[r²SCAN] NiAs-type BaO in P63/mmc, at 300 K: median free path (heat carriers) = 8.9 nm, median speed (heat carriers) = 2.3 km/s, median lifetime (heat carriers) = 4.1 ps
[r2SCAN+U] InSnMoO6 in P42nm, at 600 K: median free path (heat carriers) = 23 nm, median speed (heat carriers) = 3.6 km/s, median lifetime (heat carriers) = 5.8 ps
[r2SCAN+rVV10] Ba3Ag2Zn2P4 in P-3m1, at 300 K: median free path (heat carriers) = 17 nm, median speed (heat carriers) = 2.1 km/s, median lifetime (heat carriers) = 8.2 ps
[r2SCAN+U] In2CoGeO6 in R3, #146, at 600 kelvin: median free path (heat carriers) = 31 nm, median speed (heat carriers) = 3.1 km/s, median lifetime (heat carriers) = 7.9 ps
[r²SCAN] Sc2Se2O10Te in P21/c, #14, at 300 kelvin: median free path (heat carriers) = 6.9 nm, median speed (heat carriers) = 2.0 km/s, median lifetime (heat carriers) = 3.3 ps
[r²SCAN] BeHgSe2 in I-42d, #122, at 300 kelvin: median free path (heat carriers) = 64 nm, median speed (heat carriers) = 1.7 km/s, median lifetime (heat carriers) = 25 ps
[r²SCAN] A15 SnTa3, at 300 kelvin: median free path (heat carriers) = 13 nm, median speed (heat carriers) = 2.0 km/s, median lifetime (heat carriers) = 6.1 ps
[r2SCAN+rVV10] MnHfSe4 in P2/m, at 600 K: median free path (heat carriers) = 26 nm, median speed (heat carriers) = 2.1 km/s, median lifetime (heat carriers) = 11 ps
[r²SCAN] DyNaS2 in R-3m, #166, at 300 kelvin: median free path (heat carriers) = 20 nm, median speed (heat carriers) = 2.3 km/s, median lifetime (heat carriers) = 8.8 ps
[r²SCAN] In4Sc2O9 in P-3c1, #165, at 300 kelvin: median free path (heat carriers) = 120 nm, median speed (heat carriers) = 3.2 km/s, median lifetime (heat carriers) = 32 ps
[r2SCAN+rVV10] ordered Zr0.75Ti0.25S2 in R-3m, #166, at 300 kelvin: median free path (heat carriers) = 77 nm, median speed (heat carriers) = 3.7 km/s, median lifetime (heat carriers) = 21 ps
[r²SCAN] manganese tetraphosphide in Cc, #9, at 600 kelvin: median free path (heat carriers) = 52 nm, median speed (heat carriers) = 4.7 km/s, median lifetime (heat carriers) = 9.9 ps
[r²SCAN] δ-tungsten trioxide, at 600 kelvin: median free path (heat carriers) = 5.9 nm, median speed (heat carriers) = 2.8 km/s, median lifetime (heat carriers) = 2.0 ps
[r²SCAN] Ca2AlTaO6 in P21/c, at 300 K: median free path (heat carriers) = 37 nm, median speed (heat carriers) = 3.7 km/s, median lifetime (heat carriers) = 9.2 ps
[r²SCAN] orthorhombic BeSiN2 in Pna21, at 300 K: median free path (heat carriers) = 190 nm, median speed (heat carriers) = 6.8 km/s, median lifetime (heat carriers) = 27 ps
[r²SCAN] TmPS in Pnma, #62, at 300 kelvin: median free path (heat carriers) = 29 nm, median speed (heat carriers) = 2.4 km/s, median lifetime (heat carriers) = 13 ps
[r²SCAN] magnesium chromate in C2/m, #12, at 300 kelvin: median free path (heat carriers) = 2.0 nm, median speed (heat carriers) = 2.2 km/s, median lifetime (heat carriers) = 1.0 ps
[r²SCAN] Rh3CaB2 in P6/mmm, #191, at 300 kelvin: median free path (heat carriers) = 31 nm, median speed (heat carriers) = 3.1 km/s, median lifetime (heat carriers) = 11 ps
[r2SCAN+U] Co5Sr6O15 in C2, #5, at 300 kelvin: median free path (heat carriers) = 5.7 nm, median speed (heat carriers) = 2.9 km/s, median lifetime (heat carriers) = 2.9 ps
[r²SCAN] alpha-NaFeO2-type HfSrN2 in R-3m, #166, at 300 kelvin: median free path (heat carriers) = 9.9 nm, median speed (heat carriers) = 2.8 km/s, median lifetime (heat carriers) = 4.2 ps
[r²SCAN] thorium oxysulfide in P4/nmm, #129, at 300 kelvin: median free path (heat carriers) = 42 nm, median speed (heat carriers) = 2.6 km/s, median lifetime (heat carriers) = 17 ps
[r2SCAN+rVV10] GaBe2CuTe4 in I-42m, #121, at 300 kelvin: median free path (heat carriers) = 160 nm, median speed (heat carriers) = 2.1 km/s, median lifetime (heat carriers) = 69 ps
[r2SCAN+rVV10] ZnBr2 in I41/acd, at 300 K: median free path (heat carriers) = 14 nm, median speed (heat carriers) = 1.3 km/s, median lifetime (heat carriers) = 9.7 ps
[r²SCAN] dicobalt germanide in Pnma, #62, at 300 kelvin: median free path (heat carriers) = 9.4 nm, median speed (heat carriers) = 2.5 km/s, median lifetime (heat carriers) = 3.6 ps
[r²SCAN] BaPdP2O8 in R-3, #148, at 600 kelvin: median free path (heat carriers) = 13 nm, median speed (heat carriers) = 2.7 km/s, median lifetime (heat carriers) = 3.7 ps
[r²SCAN] LiNbO3-type zinc metastannate in R3c, #161, at 300 kelvin: median free path (heat carriers) = 57 nm, median speed (heat carriers) = 3.3 km/s, median lifetime (heat carriers) = 16 ps
[r²SCAN] Ga3Na4Si3O12Cl sodalite, at 300 kelvin: median free path (heat carriers) = 84 nm, median speed (heat carriers) = 2.7 km/s, median lifetime (heat carriers) = 23 ps
[r²SCAN] BeY2O4 in Pnma, #62, at 300 kelvin: median free path (heat carriers) = 24 nm, median speed (heat carriers) = 3.1 km/s, median lifetime (heat carriers) = 6.0 ps
[r²SCAN] MgCu2O4 in I41/amd, #141, at 600 kelvin: median free path (heat carriers) = 19 nm, median speed (heat carriers) = 4.1 km/s, median lifetime (heat carriers) = 4.5 ps
[r2SCAN+U] FeLa2GeO6 in P-1, #2, at 300 kelvin: median free path (heat carriers) = 4.3 nm, median speed (heat carriers) = 2.5 km/s, median lifetime (heat carriers) = 2.1 ps
[r²SCAN] CoEuOS in P63mc, #186, at 300 kelvin: median free path (heat carriers) = 43 nm, median speed (heat carriers) = 2.2 km/s, median lifetime (heat carriers) = 17 ps
[r²SCAN] GaAlO3 in Pna21, at 300 K: median free path (heat carriers) = 30 nm, median speed (heat carriers) = 3.9 km/s, median lifetime (heat carriers) = 7.2 ps